Calculated properties

Task: estimate the rVV10 result for PtSnSeS₂ in C2/m (biaxially strained by -0.75% in the (010) plane) (remark: without LO-TO splitting).
Answer: ω_max(Γ) 348 cm-1